DFT results

| Compound | Space group | Method | Remark | Energy of mixing from ZrGeO4 and HfGeO4 in the C2/m structure [meV/atom] |
|---|---|---|---|---|
| monoclinic HfZrGe2O8 | Cm, #8 | PBE | doubtful: it includes the strain energy of another functional's geometry | 0.162 |